Computed values

compound, space group, case, functional, remark, result
YRu2Ge2, "I4/mmm, No. 139", r2SCAN-relaxed structure, r²SCAN + Boltzmann transport with a constant relaxation time, this method missed its lab check on Hall coefficients for a constant mean free path, ordinary weak-field Hall coefficient at 295 K (negative if electron-like) (field along a) 3.30 ×10⁻¹⁰ m³/C; ordinary weak-field Hall coefficient at 295 K (negative if electron-like) (field along c) 0.346 ×10⁻¹⁰ m³/C; ordinary weak-field Hall coefficient at 295 K (negative if electron-like) (averaged over directions) 2.31 ×10⁻¹⁰ m³/C
SrNi2As2, "I4/mmm, No. 139", r2SCAN-relaxed structure, PBEsol + Boltzmann transport with a constant mean free path, the same calculation in r2SCAN missed its lab check; so anisotropic that a polycrystal's value can lie far from the mean, ordinary weak-field Hall coefficient at 295 K (negative if electron-like) (field along a) 0.292 ×10⁻¹⁰ m³/C; ordinary weak-field Hall coefficient at 295 K (negative if electron-like) (field along c) -0.128 ×10⁻¹⁰ m³/C; ordinary weak-field Hall coefficient at 295 K (negative if electron-like) (averaged over directions) 0.152 ×10⁻¹⁰ m³/C
ZrGeTe, "P4/nmm, No. 129", r2SCAN-relaxed structure, HSE06 + Boltzmann transport with a constant mean free path, the same calculation in r2SCAN missed its lab check; so anisotropic that a polycrystal's value can lie far from the mean, ordinary weak-field Hall coefficient at 295 K (negative if electron-like) (field along a) -20.7 ×10⁻¹⁰ m³/C; ordinary weak-field Hall coefficient at 295 K (negative if electron-like) (field along c) 1.71 ×10⁻¹⁰ m³/C; ordinary weak-field Hall coefficient at 295 K (negative if electron-like) (averaged over directions) -13.2 ×10⁻¹⁰ m³/C
Ni3Pb2S2, R-3m, r2SCAN structure, r²SCAN + spin-orbit coupling + Boltzmann transport with a constant mean free path, the same calculation in r2SCAN missed its lab check, ordinary weak-field Hall coefficient at 295 K (negative if electron-like) (field along a) -5.44 ×10⁻¹⁰ m³/C; ordinary weak-field Hall coefficient at 295 K (negative if electron-like) (field along c) -5.74 ×10⁻¹⁰ m³/C; ordinary weak-field Hall coefficient at 295 K (negative if electron-like) (averaged over directions) -5.54 ×10⁻¹⁰ m³/C
ZrGe2, "Cmcm, No. 63", "r²SCAN geometry, c < a < b setting", r²SCAN + Boltzmann transport with a constant relaxation time, this method missed its lab check on Hall coefficients for a constant mean free path; so anisotropic that a polycrystal's value can lie far from the mean, ordinary weak-field Hall coefficient at 295 K (negative if electron-like) (field along a) -28.3 ×10⁻¹⁰ m³/C; ordinary weak-field Hall coefficient at 295 K (negative if electron-like) (field along b) -2.76 ×10⁻¹⁰ m³/C; ordinary weak-field Hall coefficient at 295 K (negative if electron-like) (field along c) -32.8 ×10⁻¹⁰ m³/C; ordinary weak-field Hall coefficient at 295 K (negative if electron-like) (averaged over directions) -21.3 ×10⁻¹⁰ m³/C
YPt2Sn, "P63/mmc, No. 194", r2SCAN-relaxed structure, r²SCAN + spin-orbit coupling + Boltzmann transport with a constant mean free path, the same calculation in r2SCAN missed its lab check; so anisotropic that a polycrystal's value can lie far from the mean, ordinary weak-field Hall coefficient at 295 K (negative if electron-like) (field along a) 2.44 ×10⁻¹⁰ m³/C; ordinary weak-field Hall coefficient at 295 K (negative if electron-like) (field along c) 5.05 ×10⁻¹⁰ m³/C; ordinary weak-field Hall coefficient at 295 K (negative if electron-like) (averaged over directions) 3.31 ×10⁻¹⁰ m³/C
Y5Si3C, "P63/mcm, No. 193", r2SCAN-relaxed structure, r²SCAN + spin-orbit coupling + Boltzmann transport with a constant relaxation time, the same calculation in r2SCAN missed its lab check on Hall coefficients for a constant mean free path; so anisotropic that a polycrystal's value can lie far from the mean, ordinary weak-field Hall coefficient at 295 K (negative if electron-like) (field along a) 9.81 ×10⁻¹⁰ m³/C; ordinary weak-field Hall coefficient at 295 K (negative if electron-like) (field along c) -34.6 ×10⁻¹⁰ m³/C; ordinary weak-field Hall coefficient at 295 K (negative if electron-like) (averaged over directions) -5.00 ×10⁻¹⁰ m³/C
Rh8Zn5B4, "Cmmm, No. 65", "r²SCAN geometry, c < a < b setting", r²SCAN + spin-orbit coupling + Boltzmann transport with a constant mean free path, the same calculation in r2SCAN missed its lab check; so anisotropic that a polycrystal's value can lie far from the mean, ordinary weak-field Hall coefficient at 295 K (negative if electron-like) (field along a) 3.44 ×10⁻¹⁰ m³/C; ordinary weak-field Hall coefficient at 295 K (negative if electron-like) (field along b) 1.44 ×10⁻¹⁰ m³/C; ordinary weak-field Hall coefficient at 295 K (negative if electron-like) (field along c) -0.450 ×10⁻¹⁰ m³/C; ordinary weak-field Hall coefficient at 295 K (negative if electron-like) (averaged over directions) 1.48 ×10⁻¹⁰ m³/C
LaCuSn, P63/mmc, r2SCAN structure, HSE06 + Boltzmann transport with a constant relaxation time, the same calculation in r2SCAN missed its lab check on Hall coefficients for a constant mean free path; the mean Hall coefficient's sign depends on the scattering that is assumed; so anisotropic that a polycrystal's value can lie far from the mean, ordinary weak-field Hall coefficient at 295 K (negative if electron-like) (field along a) 18.5 ×10⁻¹⁰ m³/C; ordinary weak-field Hall coefficient at 295 K (negative if electron-like) (field along c) 25.6 ×10⁻¹⁰ m³/C; ordinary weak-field Hall coefficient at 295 K (negative if electron-like) (averaged over directions) 20.9 ×10⁻¹⁰ m³/C
YPtP, "P-6m2, No. 187", r2SCAN-relaxed structure, r²SCAN + Boltzmann transport with a constant relaxation time, this method missed its lab check on Hall coefficients for a constant mean free path; a component's sign depends on the scattering that is assumed, ordinary weak-field Hall coefficient at 295 K (negative if electron-like) (field along a) 0.232 ×10⁻¹⁰ m³/C; ordinary weak-field Hall coefficient at 295 K (negative if electron-like) (field along c) 15.0 ×10⁻¹⁰ m³/C; ordinary weak-field Hall coefficient at 295 K (negative if electron-like) (averaged over directions) 5.17 ×10⁻¹⁰ m³/C
Sr7Au3, "P63mc, No. 186", r2SCAN-relaxed structure, PBEsol + Boltzmann transport with a constant relaxation time, the same calculation in r2SCAN missed its lab check on Hall coefficients for a constant mean free path, ordinary weak-field Hall coefficient at 295 K (negative if electron-like) (field along a) 1.55 ×10⁻¹⁰ m³/C; ordinary weak-field Hall coefficient at 295 K (negative if electron-like) (field along c) 26.5 ×10⁻¹⁰ m³/C; ordinary weak-field Hall coefficient at 295 K (negative if electron-like) (averaged over directions) 9.87 ×10⁻¹⁰ m³/C
NiPdP, "P-62m, No. 189", r2SCAN-relaxed structure, r²SCAN + spin-orbit coupling + Boltzmann transport with a constant relaxation time, the same calculation in r2SCAN missed its lab check on Hall coefficients for a constant mean free path; a component's sign depends on the scattering that is assumed, ordinary weak-field Hall coefficient at 295 K (negative if electron-like) (field along a) 2.05 ×10⁻¹⁰ m³/C; ordinary weak-field Hall coefficient at 295 K (negative if electron-like) (field along c) -0.982 ×10⁻¹⁰ m³/C; ordinary weak-field Hall coefficient at 295 K (negative if electron-like) (averaged over directions) 1.04 ×10⁻¹⁰ m³/C
RhTe2, "Pa-3, No. 205", r2SCAN-relaxed structure, r²SCAN + Boltzmann transport with a constant relaxation time, this method missed its lab check on Hall coefficients for a constant mean free path, ordinary weak-field Hall coefficient at 295 K (negative if electron-like) -3.10 ×10⁻¹⁰ m³/C
Cs4Au7Sn2, "R-3m, No. 166", r2SCAN-relaxed structure, HSE06 + Boltzmann transport with a constant relaxation time, the same calculation in r2SCAN missed its lab check on Hall coefficients for a constant mean free path; a component's sign depends on the scattering that is assumed, ordinary weak-field Hall coefficient at 295 K (negative if electron-like) (field along a) -2.10 ×10⁻¹⁰ m³/C; ordinary weak-field Hall coefficient at 295 K (negative if electron-like) (field along c) -28.9 ×10⁻¹⁰ m³/C; ordinary weak-field Hall coefficient at 295 K (negative if electron-like) (averaged over directions) -11.0 ×10⁻¹⁰ m³/C
RbAu5, "P6/mmm, No. 191", r2SCAN-relaxed structure, LAK + Boltzmann transport with a constant mean free path, the same calculation in r2SCAN missed its lab check; a component's sign depends on the scattering that is assumed, ordinary weak-field Hall coefficient at 295 K (negative if electron-like) (field along a) -0.687 ×10⁻¹⁰ m³/C; ordinary weak-field Hall coefficient at 295 K (negative if electron-like) (field along c) -1.58 ×10⁻¹⁰ m³/C; ordinary weak-field Hall coefficient at 295 K (negative if electron-like) (averaged over directions) -0.986 ×10⁻¹⁰ m³/C
Nb2GaC MAX phase, -, r2SCAN-relaxed structure, LAK + Boltzmann transport with a constant mean free path, the same calculation in r2SCAN missed its lab check; a component's sign depends on the scattering that is assumed; so anisotropic that a polycrystal's value can lie far from the mean, ordinary weak-field Hall coefficient at 295 K (negative if electron-like) (field along a) -1.06 ×10⁻¹⁰ m³/C; ordinary weak-field Hall coefficient at 295 K (negative if electron-like) (field along c) 0.974 ×10⁻¹⁰ m³/C; ordinary weak-field Hall coefficient at 295 K (negative if electron-like) (averaged over directions) -0.382 ×10⁻¹⁰ m³/C
LuNiAl, "P-62m, No. 189", r2SCAN-relaxed structure, LAK + Boltzmann transport with a constant relaxation time, the same calculation in r2SCAN missed its lab check on Hall coefficients for a constant mean free path; a component's sign depends on the scattering that is assumed; so anisotropic that a polycrystal's value can lie far from the mean, ordinary weak-field Hall coefficient at 295 K (negative if electron-like) (field along a) 2.01 ×10⁻¹⁰ m³/C; ordinary weak-field Hall coefficient at 295 K (negative if electron-like) (field along c) 0.057 ×10⁻¹⁰ m³/C; ordinary weak-field Hall coefficient at 295 K (negative if electron-like) (averaged over directions) 1.36 ×10⁻¹⁰ m³/C
ZrNiAl-type ScRuSi, -, r2SCAN-relaxed structure, PBEsol + Boltzmann transport with a constant relaxation time, the same calculation in r2SCAN missed its lab check on Hall coefficients for a constant mean free path; the mean Hall coefficient's sign depends on the scattering that is assumed; so anisotropic that a polycrystal's value can lie far from the mean, ordinary weak-field Hall coefficient at 295 K (negative if electron-like) (field along a) 6.95 ×10⁻¹⁰ m³/C; ordinary weak-field Hall coefficient at 295 K (negative if electron-like) (field along c) 5.74 ×10⁻¹⁰ m³/C; ordinary weak-field Hall coefficient at 295 K (negative if electron-like) (averaged over directions) 6.54 ×10⁻¹⁰ m³/C
Nb2InC MAX phase, "P63/mmc, No. 194", r2SCAN-relaxed structure, LAK + Boltzmann transport with a constant mean free path, the same calculation in r2SCAN missed its lab check, ordinary weak-field Hall coefficient at 295 K (negative if electron-like) (field along a) -1.02 ×10⁻¹⁰ m³/C; ordinary weak-field Hall coefficient at 295 K (negative if electron-like) (field along c) 0.742 ×10⁻¹⁰ m³/C; ordinary weak-field Hall coefficient at 295 K (negative if electron-like) (averaged over directions) -0.431 ×10⁻¹⁰ m³/C
HfCo3B2, P6/mmm, r2SCAN structure, r²SCAN + Boltzmann transport with a constant mean free path, "this method missed its lab check; the lattice has imaginary phonons at 295 K in one or more functionals; the bands' parts of the mean Hall coefficient nearly cancel, so unequal scattering could change even its sign; so anisotropic that a polycrystal's value can lie far from the mean", ordinary weak-field Hall coefficient at 295 K (negative if electron-like) (field along a) 0.938 ×10⁻¹⁰ m³/C; ordinary weak-field Hall coefficient at 295 K (negative if electron-like) (field along c) -0.009 ×10⁻¹⁰ m³/C; ordinary weak-field Hall coefficient at 295 K (negative if electron-like) (averaged over directions) 0.622 ×10⁻¹⁰ m³/C
Pd3Pb2Se2, R-3m, r2SCAN structure, PBEsol + Boltzmann transport with a constant relaxation time, the same calculation in r2SCAN missed its lab check on Hall coefficients for a constant mean free path; the mean Hall coefficient's sign depends on the scattering that is assumed, ordinary weak-field Hall coefficient at 295 K (negative if electron-like) (field along a) -19.7 ×10⁻¹⁰ m³/C; ordinary weak-field Hall coefficient at 295 K (negative if electron-like) (field along c) -3.06 ×10⁻¹⁰ m³/C; ordinary weak-field Hall coefficient at 295 K (negative if electron-like) (averaged over directions) -14.1 ×10⁻¹⁰ m³/C
Y3Pd4, "R-3, No. 148", r2SCAN-relaxed structure, r²SCAN + spin-orbit coupling + Boltzmann transport with a constant relaxation time, the same calculation in r2SCAN missed its lab check on Hall coefficients for a constant mean free path; the mean Hall coefficient's sign depends on the scattering that is assumed, ordinary weak-field Hall coefficient at 295 K (negative if electron-like) (field along a) -1.65 ×10⁻¹⁰ m³/C; ordinary weak-field Hall coefficient at 295 K (negative if electron-like) (field along c) 0.174 ×10⁻¹⁰ m³/C; ordinary weak-field Hall coefficient at 295 K (negative if electron-like) (averaged over directions) -1.04 ×10⁻¹⁰ m³/C
MoPt2Si3, Pmc21, "r2SCAN structure, axes a < c < b", r²SCAN + spin-orbit coupling + Boltzmann transport with a constant mean free path, the same calculation in r2SCAN missed its lab check; so anisotropic that a polycrystal's value can lie far from the mean, ordinary weak-field Hall coefficient at 295 K (negative if electron-like) (field along a) -4.18 ×10⁻¹⁰ m³/C; ordinary weak-field Hall coefficient at 295 K (negative if electron-like) (field along b) 0.633 ×10⁻¹⁰ m³/C; ordinary weak-field Hall coefficient at 295 K (negative if electron-like) (field along c) 1.15 ×10⁻¹⁰ m³/C; ordinary weak-field Hall coefficient at 295 K (negative if electron-like) (averaged over directions) -0.800 ×10⁻¹⁰ m³/C
ScGe2, "Cmcm, No. 63", with b the longest axis and c the shortest, r²SCAN + Boltzmann transport with electron-phonon scattering, this method missed its lab check on Hall coefficients for a constant mean free path; so anisotropic that a polycrystal's value can lie far from the mean, ordinary weak-field Hall coefficient at 295 K (negative if electron-like) (field along a) 0.321 ×10⁻¹⁰ m³/C; ordinary weak-field Hall coefficient at 295 K (negative if electron-like) (field along b) -0.039 ×10⁻¹⁰ m³/C; ordinary weak-field Hall coefficient at 295 K (negative if electron-like) (field along c) 1.71 ×10⁻¹⁰ m³/C; ordinary weak-field Hall coefficient at 295 K (negative if electron-like) (averaged over directions) 0.664 ×10⁻¹⁰ m³/C; phonon-limited Hall mobility at 295 K (from the means over directions) 3.5 cm²/(V s)